First-principles data

NbI5 adsorbed on the Si-terminated (10-12) face of NbSi2 after preadsorption of 6.5 CH3 species per nm², 1.53 nm² cell by optB88-vdW//rev-vdW-DF2 (remark: the same calculation in rev-vdW-DF2 missed its lab check on clean surfaces; the surface itself rearranges; includes a transfer of charge that depends on the cell, and is probably overstated; may include a further rebuilding of the surface) → adsorption energy (negative if bound) -1.41 eV
CH3I adsorbed on Si-terminated ZrSi2(021) (c < a < b) by optB88-vdW//rev-vdW-DF2 (remark: the same calculation in rev-vdW-DF2 missed its lab check) → adsorption energy (negative if bound) -0.75 eV, formation energy (against CH4(g), HI(g) and H2(g)) -0.12 eV
Al(CH3)3 on Cl-precovered Rh(211) (5.6 Cl/nm²), 1.07 nm² cell by rev-vdW-DF2 (remark: this method missed its lab check on clean surfaces; a bond is so stretched that an adsorbate may be little more than its pieces; an adsorbed state may be short-lived; it may split as it lands) → adsorption energy (negative if bound) -1.79 eV, change in adsorption energy from the clean surface (positive if weaker) 0.55 eV
SiHCl3 on CH3-precovered (4.8 nm⁻²) Si-terminated tetragonal WSi2(112), 1.24 nm² cell by rev-vdW-DF2 (remark: this method missed its lab check on clean surfaces) → adsorption energy (negative if bound) -0.27 eV, change in adsorption energy from the clean surface (positive if weaker) 0.13 eV
TMIn adsorbed on the clean Au(111) surface, coverage 0.86 per nm², intact by vdW-DF2 (remark: the same calculation in r2SCAN+rVV10 missed its lab check; the real surface's reconstruction is left out; at best metastable, as a reacted form is lower in r2SCAN+rVV10) → adsorption energy (negative if bound) -0.59 eV
O2 adsorbed on Ru(0001) precovered with 1.3 hfac per nm², 1.59 nm² cell, hfac: hexafluoroacetylacetonate by rev-vdW-DF2 (remark: this method missed its lab check on clean surfaces; an adsorbed state may be short-lived; it may split as it lands) → adsorption energy (negative if bound) -2.22 eV
XeF2 + bare wurtzite ZnO(10-10) system, coverage 0.75 per nm², intact by HSE06-D3//r2SCAN+rVV10 (remark: not checked against measurements; at best metastable, as a reacted form is lower in r2SCAN+rVV10) → adsorption energy (negative if bound) -0.80 eV
AlHCl2 on Al-terminated D0₂₃-ZrAl3(110) by r2SCAN+rVV10//rev-vdW-DF2 (remark: the same calculation in rev-vdW-DF2 missed its lab check) → adsorption energy (negative if bound) -2.34 eV, formation energy (against Al(s), HCl(g) and H2(g)) -4.02 eV
SiMe2(NMe2)2 adsorbed on bare hexagonal La2O3(0001), coverage 0.83 per nm², intact by HSE06-D3//r2SCAN+rVV10 (remark: not checked against measurements) → adsorption energy (negative if bound) -1.54 eV
MgCp2 adsorbed on bare β-Ga2O3(010), coverage 0.73 per nm², intact by r2SCAN+rVV10 (remark: not checked against measurements; partly dissociated, with a bond stretched by over 18%; the surface is metastable, as it has a lower form; a bond of the surface opens) → adsorption energy (negative if bound) -4.17 eV
HCOOH adsorbed on the clean Al(111) surface, coverage 0.91 per nm², intact by rev-vdW-DF2 (remark: the same calculation in r2SCAN+rVV10 missed its lab check) → adsorption energy (negative if bound) -0.95 eV
TaCl5 adsorbed on Al-terminated Al3Ta(110) precovered with 17.2 H per nm², 1.4 nm² cell by optB88-vdW//rev-vdW-DF2 (remark: the same calculation in rev-vdW-DF2 missed its lab check on clean surfaces; the surface itself rearranges; it may split as it lands; the search may have missed a lower arrangement of the layer; may include a further rebuilding of the surface) → adsorption energy (negative if bound) -1.71 eV
O2 on the (101) surface of α-cristobalite SiO2 carrying 4.9 Si–H groups per nm², coverage 0.61 per nm², intact by rev-vdW-DF2//r2SCAN+rVV10 (remark: not checked against measurements; at best metastable, as a reacted form is lower in r2SCAN+rVV10) → adsorption energy (negative if bound) -0.10 eV
SiHMe3 adsorbed on bare GaN(10-10), coverage 1.01 per nm², intact by r2SCAN+rVV10 (remark: not checked against measurements; at best metastable, as a reacted form is lower in r2SCAN+rVV10) → adsorption energy (negative if bound) -0.93 eV
SiMe3Cl adsorbed on bare Ge(111), with adatoms and rest atoms (2×2), coverage 0.60 per nm², intact by rev-vdW-DF2//r2SCAN+rVV10 (remark: the same calculation in r2SCAN+rVV10 missed its lab check) → adsorption energy (negative if bound) -0.42 eV
NiCl2 adsorbed on Ni/Si-terminated NiSi(111) precovered with 5.2 I per nm², 1.16 nm² cell by optB88-vdW//rev-vdW-DF2 (remark: the same calculation in rev-vdW-DF2 missed its lab check on clean surfaces; the layer rearranges into a higher form than its reference, and a lower one may exist; it may split as it lands) → adsorption energy (negative if bound) -2.74 eV, change in adsorption energy from the clean surface (positive if weaker) 1.29 eV